Computed values

formula & case & functional & remark & reaction energy (each species adsorbed separately) [eV] \\
\hline
N$_2$H$_4$* → NH$_2$NH* + H* on ethylbenzene-precovered Ru(10-15) (1.8 molecules/nm²) & 1.69 nm² cell, PhEt: ethylbenzene & r2SCAN+rVV10//rev-vdW-DF2 & not checked against measurements & -0.94 \\